Simulation summary

LAK on r2SCAN geometries gives monoclinic β-Ga$_2$O$_3$ (C2/m) with 4.17% of the Ga atoms replaced by La (1.6×10²¹ cm⁻³) (neutral dopants periodically arranged on C$_s$ sites with 6-fold oxygen coordination, undoped lattice constants from r2SCAN, SOC omitted) (remark: not checked against measurements) a band velocity relative to the undoped band's (corrected for the array's band folding, conduction band, at the level that one electron per dopant would reach) of 1, a spectral weight kept by the unfolded band (conduction band, at the level that one electron per dopant would reach) of 91 %, a share of the band on La (conduction band, at the level that one electron per dopant would reach) of 0.7 % and a share of the band on the replaced atom before doping (conduction band, at the level that one electron per dopant would reach) of 2.1 %. r2SCAN on r2SCAN+rVV10 geometries predicts that P-substituted 2H-WS$_2$ (P63/mmc, 2.08% of S replaced, N_P = 7.7×10²⁰ cm⁻³) (periodically doped bulk layered solid, neutral dopants, cell held at the pristine r2SCAN+rVV10 size and shape, no spin-orbit interaction) (remark: not checked against measurements) has a band velocity relative to the undoped band's (corrected for the array's band folding, at the Fermi surface) of 0.96, a spectral weight kept by the unfolded band (at the Fermi surface) of 84 %, a share of the band on P (at the Fermi surface) of 6.1 % and a share of the band on the replaced atom before doping (at the Fermi surface) of 0.7 %. TASK on r2SCAN geometries predicts that the R3m phase of InGaZnO$_4$ with scandium impurities occupying 6.25% of the indium lattice sites (7.7×10²⁰ per cm³) (ordered uncharged dopants in a crystal with separate gallium and zinc layers, r2SCAN-optimized lattice of the undoped material, spin-orbit effects ignored) (remark: not checked against measurements) has a band velocity relative to the undoped band's (corrected for the array's band folding, conduction band, at the level that one electron per dopant would reach) of 1, a spectral weight kept by the unfolded band (conduction band, at the level that one electron per dopant would reach) of 98 %, a share of the band on Sc (conduction band, at the level that one electron per dopant would reach) of 0.3 % and a share of the band on the replaced atom before doping (conduction band, at the level that one electron per dopant would reach) of 1.7 %. TASK on r2SCAN geometries gives InAs (F-43m) with Bi on 1.56% of the As sites (2.8×10²⁰ cm⁻³) (periodic array of neutral dopants, at the undoped r2SCAN+rVV10 lattice, no spin-orbit coupling) (remark: not checked against measurements) a band velocity relative to the undoped band's (corrected for the array's band folding, conduction band, at the level that one electron per dopant would reach) of 1, a spectral weight kept by the unfolded band (conduction band, at the level that one electron per dopant would reach) of 99 %, a share of the band on Bi (conduction band, at the level that one electron per dopant would reach) of 0.5 % and a share of the band on the replaced atom before doping (conduction band, at the level that one electron per dopant would reach) of 0.7 %. LAK on r2SCAN geometries predicts that Si (Fd-3m) doped with 1.85 at.% substitutional Sb (9.2×10²⁰ cm⁻³) (neutral dopants in a periodic supercell, undoped r2SCAN lattice parameters, without SOC) (remark: not checked against measurements) has a band velocity relative to the undoped band's (corrected for the array's band folding, at the Fermi surface) of 1, a spectral weight kept by the unfolded band (at the Fermi surface) of 98 %, a share of the band on Sb (at the Fermi surface) of 5.6 % and a share of the band on the replaced atom before doping (at the Fermi surface) of 1.9 %. HSE06 on r2SCAN geometries gives F-43m InP containing 7.3×10²⁰ cm⁻³ of Mg_In defects (3.7% of In sites) (periodic doping, neutral charge state, lattice vectors held at pristine r2SCAN+rVV10 values, SOC off) (remark: not checked against measurements) a band velocity relative to the undoped band's (corrected for the array's band folding, at the Fermi surface) of 0.97, a spectral weight kept by the unfolded band (at the Fermi surface) of 98 %, a share of the band on Mg (at the Fermi surface) of 0.4 % and a share of the band on the replaced atom before doping (at the Fermi surface) of 1.0 %. LAK on r2SCAN geometries gives tetragonal SnO$_2$ (P42/mnm) doped with 5.7×10²⁰ cm⁻³ Ge (2.08% of the Sn sites) (neutral dopants in a periodic supercell, undoped r2SCAN lattice parameters, without SOC) (remark: not checked against measurements) a band velocity relative to the undoped band's (corrected for the array's band folding, conduction band, at the level that one electron per dopant would reach) of 1, a spectral weight kept by the unfolded band (conduction band, at the level that one electron per dopant would reach) of 99 %, a share of the band on Ge (conduction band, at the level that one electron per dopant would reach) of 1.4 % and a share of the band on the replaced atom before doping (conduction band, at the level that one electron per dopant would reach) of 1.2 %. LAK on r2SCAN geometries predicts that β-Ga2O3 (C2/m) with Se on 2.78% of the O sites (1.6×10²¹ cm⁻³) (periodic array of neutral dopants, site beside 3 Ga (1 of them tetrahedral), at the undoped r2SCAN lattice, no spin-orbit coupling) (remark: not checked against measurements) has a band velocity relative to the undoped band's (corrected for the array's band folding, conduction band, at the level that one electron per dopant would reach) of 1.01, a spectral weight kept by the unfolded band (conduction band, at the level that one electron per dopant would reach) of 94 %, a share of the band on Se (conduction band, at the level that one electron per dopant would reach) of 1.8 % and a share of the band on the replaced atom before doping (conduction band, at the level that one electron per dopant would reach) of 1.4 %. HSE06 on r2SCAN geometries predicts that hexagonal SiC (4H, P6₃mc) with 1.3×10²¹ P atoms/cm³ occupying 2.78% of the Si positions (dopants: neutral and periodic, site: quasi-cubic, neighbors: 4 C, lattice: undoped r2SCAN, site symmetry: 3m, SOC: off) (remark: not checked against measurements; another form is close in energy, and other methods may prefer it) has a band velocity relative to the undoped band's (corrected for the array's band folding, at the Fermi surface) of 0.98, a spectral weight kept by the unfolded band (at the Fermi surface) of 96 %, a share of the band on P (at the Fermi surface) of 4.9 % and a share of the band on the replaced atom before doping (at the Fermi surface) of 1.9 %. TASK on r2SCAN+rVV10 geometries gives As-substituted 2H-MoSe$_2$ (P63/mmc, 2.08% of Se replaced, N_As = 6.7×10²⁰ cm⁻³) (periodically doped bulk layered solid, neutral dopants, cell held at the pristine r2SCAN+rVV10 size and shape, no spin-orbit interaction) (remark: not checked against measurements) a band velocity relative to the undoped band's (corrected for the array's band folding, at the Fermi surface) of 0.96, a spectral weight kept by the unfolded band (at the Fermi surface) of 77 %, a share of the band on As (at the Fermi surface) of 3.8 % and a share of the band on the replaced atom before doping (at the Fermi surface) of 0.5 %. TASK on r2SCAN geometries predicts that F-43m InAs containing 6.6×10²⁰ cm⁻³ of Ge_As defects (3.7% of As sites) (periodic doping, neutral charge state, lattice vectors held at pristine r2SCAN+rVV10 values, SOC off) (remark: not checked against measurements) has a band velocity relative to the undoped band's (corrected for the array's band folding, at the Fermi surface) of 1, a spectral weight kept by the unfolded band (at the Fermi surface) of 83 %, a share of the band on Ge (at the Fermi surface) of 11 % and a share of the band on the replaced atom before doping (at the Fermi surface) of 2.8 %. TASK on r2SCAN geometries gives Ga-site-doped GaN (P63mc, [Ge]/([Ge]+[Ga]) = 2.78%, N_Ge = 1.2×10²¹ cm⁻³) (neutral dopants in a periodic supercell, undoped r2SCAN lattice parameters, without SOC) (remark: not checked against measurements) a band velocity relative to the undoped band's (corrected for the array's band folding, at the Fermi surface) of 1, a spectral weight kept by the unfolded band (at the Fermi surface) of 96 %, a share of the band on Ge (at the Fermi surface) of 3.4 % and a share of the band on the replaced atom before doping (at the Fermi surface) of 1.0 %.